Simulation summary

Calculations on Ga-site Mn neighboring the Ga vacancy in gallium nitride (charge +2, spin 5/2, about Cs symmetry, nucleus: Ga with 4 N at 1.93 to 1.94 Å, 4.53 Å from the atom with the most spin, mean of 2 alike) with HSE06 (remark: a state with opposed spins is lower; the ground state is unsure; the isotropic part lacks core polarization) yield an isotropic ⁶⁹Ga hyperfine coupling a of -21.2 MHz and an axial ⁶⁹Ga hyperfine coupling b (A∥ = a + 2b) of -0.17 MHz.